transition-state theory on optB88-vdW//r2SCAN+rVV10 (no better than guessing on published processes) run on clean p(2×2)-reconstructed Si(100) surface with asymmetric dimers compared with amorphous Al2O3 bearing 7.2 OH groups per nm², initial uptake of GeCl4 with no inhibitor, precursor partial pressure 10 Pa (remark: r2SCAN+rVV10 missed its lab check on sticking probabilities; first steps on ideal surfaces, not a film's selectivity; one patch of a glass that a learned potential made; the slab has a lower form; this approach missed its lab check on selectivity; uptake on bare Si may be too low) finished: number of orders of magnitude by which the uptake rate on bare Si exceeds that on Al2O3 at 400 °C = -0.4, number of orders of magnitude by which the uptake rate on bare Si exceeds that on Al2O3 at 500 °C = -0.4, number of orders of magnitude by which the uptake rate on bare Si exceeds that on Al2O3 at 600 °C = -0.2